Simulation summary

Task: estimate the HSE06 on r2SCAN+rVV10 geometries result for polar orthorhombic (Pca21) Hf0.5Zr0.5O2 with Dy on 18.8% of the cation sites and compensating vacancies on 4.69% of the O sites (stress-free, one quasi-random Hf13Zr13Dy6O61 cell, uniform polarization reversal through the tetragonal structure) (remark: not checked against measurements; the polar phase is strongly distorted; a more distorted form of the stress-free polar phase is lower; the tetragonal structure is distorted; the reversed state isn't stable).
Answer: energy barrier to attain the tetragonal phase 5.7 meV per formula unit

Q: What does HSE06 on r2SCAN+rVV10 geometries give for polar orthorhombic (Pca21) Hf0.5Zr0.5O2 with Gd on 18.8% of the cation sites and compensating vacancies on 4.69% of the O sites (stress-free, one quasi-random Hf13Zr13Gd6O61 cell, uniform polarization reversal through the tetragonal structure) (remark: not checked against measurements; the polar phase is strongly distorted; a more distorted form of the stress-free polar phase is lower; the tetragonal structure is distorted; the reversed state isn't stable)?
A: The energy barrier to attain the tetragonal phase is 5.2 meV per formula unit.

Task: estimate the r2SCAN+rVV10 result for barium-doped ZrO2 in the polar Pca2_1 phase, Ba on 3.12% of cation sites with compensating V_O on 1.56% of O sites ((111) film with εxx = εyy = +2% in the film plane, one Zr31BaO63 SQS supercell, all polar units switched together via the tetragonal phase) (remark: not checked against measurements; the reversed state isn't stable).
Answer: energy barrier to attain the tetragonal phase 23.7 meV per formula unit

Q: What does HSE06 on r2SCAN+rVV10 geometries give for ZrO2 (polar orthorhombic, Pca2_1) co-doped with Al on 12.5% and Ti on 6.25% of cation sites, with charge-compensating vacancies on 3.12% of the O sublattice (stress-free, one Zr26Al4Ti2O62 SQS, homogeneous ferroelectric reversal along the tetragonal-mediated path) (remark: not checked against measurements; the tetragonal structure is distorted; the reversed state isn't stable)?
A: The energy barrier to attain the tetragonal phase is 9.3 meV per formula unit.

Task: estimate the r2SCAN+rVV10 result for ZrO2 (polar orthorhombic, Pca2_1) co-doped with La on 6.25% and Y on 6.25% of cation sites, with charge-compensating vacancies on 3.12% of the O sublattice (stress-free, one Zr28La2Y2O62 SQS, homogeneous ferroelectric reversal along the tetragonal-mediated path) (remark: not checked against measurements; the polar phase is strongly distorted; the tetragonal structure is distorted; the reversed state isn't stable).
Answer: energy barrier to attain the tetragonal phase 8.1 meV per formula unit

Task: estimate the r2SCAN+rVV10 result for Hf0.5Zr0.5O2 (polar orthorhombic, Pca2_1) co-doped with Gd on 12.5% and Ge on 6.25% of cation sites, with charge-compensating vacancies on 3.12% of the O sublattice (stress-free, one Hf13Zr13Gd4Ge2O62 SQS, homogeneous ferroelectric reversal along the tetragonal-mediated path) (remark: not checked against measurements; the tetragonal structure is distorted; the reversed state isn't stable).
Answer: energy barrier to attain the tetragonal phase 11.5 meV per formula unit

Q: What does r2SCAN+rVV10 give for cobalt-doped ZrO2 in the polar Pca2_1 phase, Co on 9.38% of cation sites with compensating V_O on 4.69% of O sites (stress-free, one Zr29Co3O61 SQS, homogeneous ferroelectric reversal along the tetragonal-mediated path) (remark: not checked against measurements; the reversed state isn't stable)?
A: The energy barrier to attain the tetragonal phase is 37.2 meV per formula unit.

Task: estimate the r2SCAN+rVV10 result for ZrO2 (polar orthorhombic, Pca2_1) co-doped with Y on 6.25% and Gd on 6.25% of cation sites, with charge-compensating vacancies on 3.12% of the O sublattice (stress-free, one Zr28Y2Gd2O62 SQS, homogeneous ferroelectric reversal along the tetragonal-mediated path) (remark: not checked against measurements; a more distorted form of the stress-free polar phase is lower; the reversed state isn't stable).
Answer: energy barrier to attain the tetragonal phase 4.7 meV per formula unit